Calculated properties

With HLE17, we obtain for Fe substituting for Mo (site 3 of 4) in Mo2SSe3 (space group Pmm2) (1 in 8) a net spin magnetic moment per cell of 2.006 μB and a highest spin moment of any atom of 2.739 μB.
With GGA-PBEsol, we obtain for a ruthenium dopant on an aluminum site (Ru(Al)) in w-aluminium nitride (on 1 of 36 sublattice sites) a net spin magnetic moment per cell of 1 μB and a highest spin moment of any atom of 0.475 μB.
With HSE, we obtain for As substituting for Se in Ba2RuO2Se2 (space group C2/m) (25% As) a net spin magnetic moment per cell of 3 μB and a highest spin moment of any atom of 1.605 μB.
Calculations on a neutral vacant phosphorus site (Va(P)) in SrLaPSe (space group R3m, No. 160) (28 atoms per supercell) with vdW-DF-cx (remark: doubtful: the k-mesh, or the interpolation on it, may be too coarse) yield a net spin magnetic moment per cell of 0.500 μB.
Calculations on a neutral boron-on-sulfur antisite defect (B(S)) (site 3 of 5) in Sr₂B₂S₅ (space group P1, No. 1) (36 atoms per supercell) with GGA-PBEsol yield a net spin magnetic moment per cell of 1 μB and a highest spin moment of any atom of 0.114 μB.
With BEEF-vdW, we obtain for a neutral vacant titanium site (Va(Ti)) (site 3 of 3) in SrTi₂O₅ (space group C2, No. 5) (48 atoms per supercell) (remark: doubtful: the moment doesn't fit the electron count, so bands are partly filled on this k-mesh) a net spin magnetic moment per cell of 0.986 μB and a highest spin moment of any atom of 0.589 μB.
Calculations on Sc substituting for Ca in K2NiF4-type Ca2SiO4 (space group I4/mmm) (1 in 18) with GGA-PBEsol yield a net spin magnetic moment per cell of 1 μB and a highest spin moment of any atom of 0.425 μB.
With r2SCAN+rVV10, we obtain for a tellurium dopant on a bromine site (Te(Br)) (next to 3 Mn) in a sheet of PbMn₂Br₆ (on 1 of 18 sublattice sites) a net spin magnetic moment per cell of 29 μB and a highest spin moment of any atom of 4.623 μB.
Calculations on a rubidium dopant on a barium site (Rb(Ba)) (7-fold site) in β-K2SO4-type dibarium silicate (on 1 of 8 sublattice sites) with HLE17 yield a net spin magnetic moment per cell of 1.004 μB and a highest spin moment of any atom of 0.254 μB.
With r²SCAN, we obtain for a neutral Al vacancy in Al2BAs3 (space group I-4m2) (30-atom cell) a net spin magnetic moment per cell of 0.999 μB and a highest spin moment of any atom of 0.148 μB.
Calculations on an iron dopant on a cobalt site (Fe(Co)) in Li₂CoGeS₄ (space group Pc, No. 7) (on 1 of 4 sublattice sites) with GGA-PBEsol yield a net spin magnetic moment per cell of 13 μB and a highest spin moment of any atom of 3.155 μB.
Calculations on a neutral vacant zinc site (Va(Zn)) (site 2 of 2) in BeZn₃S₂Se₂ (space group Cmm2, No. 35) (32 atoms per supercell) with r²SCAN (remark: doubtful: the moment doesn't fit the electron count, so bands are partly filled on this k-mesh) yield a net spin magnetic moment per cell of 0.889 μB and a highest spin moment of any atom of 0.152 μB.
Calculations on a bismuth dopant on a calcium site (Bi(Ca)) in a sheet of CaMgSbI (on 1 of 8 sublattice sites) with sX-LDA (remark: doubtful) yield a net spin magnetic moment per cell of 0.500 μB and a highest spin moment of any atom of 0.174 μB.
Calculations on a neutral vacant nickel site (Va(Ni)) in Fe₆NiGaN₂ (space group Fm3̄m, No. 225) (40 atoms per supercell) with HSE yield a net spin magnetic moment per cell of 62.92 μB and a highest spin moment of any atom of 2.707 μB.
With GGA-PBEsol, we obtain for an iron dopant on an aluminum site (Fe(Al)) in chalcopyrite copper aluminium disulphide (on 1 of 8 sublattice sites) a net spin magnetic moment per cell of 5 μB and a highest spin moment of any atom of 3.268 μB.
With GGA-PBEsol, we obtain for a neutral vacant arsenic site (Va(As)) in AsNbO₄ (space group P2₁, No. 4) (24 atoms per supercell) a net spin magnetic moment per cell of 1 μB and a highest spin moment of any atom of 0.118 μB.
Calculations on an iridium dopant on an indium site (Ir(In)) in rhombohedral indium sesquioxide (on 1 of 12 sublattice sites) with r²SCAN yield a net spin magnetic moment per cell of 0.062 μB and a highest spin moment of any atom of 0.037 μB.
With r²SCAN, we obtain for a neutral vacant indium site (Va(In)) (site 2 of 4) in In₂AlN₃ (space group P3m1, No. 156) (36 atoms per supercell) a net spin magnetic moment per cell of 2.999 μB.
Calculations on a bismuth dopant on a silicon site (Bi(Si)) in Sr-hardystonite (distrontium zinc disilicate) (on 1 of 8 sublattice sites) with r2SCAN+rVV10 yield a net spin magnetic moment per cell of 1 μB and a highest spin moment of any atom of 0.371 μB.
With GGA-PBEsol, we obtain for a gallium dopant on a beryllium site (Ga(Be)) in Be₃ZnTe₄ (space group P4̄3m, No. 215) (on 1 of 12 sublattice sites) a net spin magnetic moment per cell of 0.926 μB and a highest spin moment of any atom of 0.203 μB.
Calculations on neutral interstitial oxygen (Oᵢ) in Fr₂NaFeCl₆ (space group Fm3̄m, No. 225) (30 atoms per supercell) with r2SCAN+rVV10 yield a net spin magnetic moment per cell of 17 μB and a highest spin moment of any atom of 4.072 μB.
With GGA-PBEsol, we obtain for a gold dopant on a platinum site (Au(Pt)) (site 3 of 3) in Pt₃SnSeS₇ (space group Cm, No. 8) (8.33% Au substitution) a net spin magnetic moment per cell of 0.999 μB and a highest spin moment of any atom of 0.245 μB.
Calculations on Ge substituting for Al in Ca3Al3Si2NbO14 (space group P321) (1 in 6) with optB88-vdW (remark: doubtful) yield a net spin magnetic moment per cell of 0.000 μB and a highest spin moment of any atom of 0.000 μB.
Calculations on an antimony dopant on a selenium site (Sb(Se)) in Mg₃HgSe₄ (space group P4̄3m, No. 215) (on 1 of 16 sublattice sites) with r2SCAN+rVV10 yield a net spin magnetic moment per cell of 1 μB and a highest spin moment of any atom of 0.287 μB.
With GGA-PBEsol, we obtain for a neutral Y-on-K antisite (site 1 of 2) in K2YSbS4 (space group P2/m) (32-atom cell) (remark: doubtful: the moment doesn't fit the electron count, so bands are partly filled on this k-mesh) a net spin magnetic moment per cell of 0.663 μB and a highest spin moment of any atom of 0.192 μB.
With DFT-LDA, we obtain for a manganese dopant on a copper site (Mn(Cu)) in SrCuF₄ (space group I4/mcm, No. 140) (on 1 of 4 sublattice sites) (remark: doubtful: the moment doesn't fit the electron count, so bands are partly filled on this k-mesh) a net spin magnetic moment per cell of 5.811 μB and a highest spin moment of any atom of 4.225 μB.
Calculations on Ni substituting for Sb in Sb2Se2Te (space group R-3m) (1 in 26) with r2SCAN+rVV10 (remark: doubtful: the moment doesn't fit the electron count, so bands are partly filled on this k-mesh) yield a net spin magnetic moment per cell of 2.038 μB and a highest spin moment of any atom of 1.306 μB.
Calculations on Nb substituting for Ge in chalcopyrite ZnGeAs2 (space group I-42d) (1 in 10) with GGA-PBEsol yield a net spin magnetic moment per cell of 1 μB and a highest spin moment of any atom of 0.541 μB.
With r2SCAN+rVV10, we obtain for a scandium dopant on a magnesium site (Sc(Mg)) in MgPt₃O₆ (space group Cmmm, No. 65) (on 1 of 4 sublattice sites) a net spin magnetic moment per cell of 1 μB and a highest spin moment of any atom of 0.075 μB.
Calculations on a tellurium dopant on a bromine site (Te(Br)) in H₄MnO₂Br₂ (space group C2/m, No. 12) (on 1 of 8 sublattice sites) with GGA-PBEsol (remark: not the ground state) yield a net spin magnetic moment per cell of 19 μB and a highest spin moment of any atom of 4.187 μB.
Calculations on Ga substituting for Si in ZnSiO3 (space group Ibam) (1 in 12) with AM05 yield a net spin magnetic moment per cell of 0.917 μB and a highest spin moment of any atom of 0.216 μB.
Calculations on P substituting for S (site 1 of 3) in Ba2HfS4 (space group P21/m) (1 in 16) with TM yield a net spin magnetic moment per cell of 1 μB and a highest spin moment of any atom of 0.308 μB.